LaHf₂N₃ (P6₃/mmc, No. 194)
functional: r2SCAN
surface energy of the lowest termination of the easiest face: 1.54 J/m²
work function of the lowest termination of the easiest face: 3.12 eV

MnTi₃O₈ (P2/m, No. 10)
functional: r2SCAN+U
shear modulus: 68 GPa
Young's modulus: 183 GPa